Simulation summary

Ir2SbAsS2 (P21), +6.75% shear strain between [100] and [010] | DSH | computed direct gap Eg,dir 2.143 eV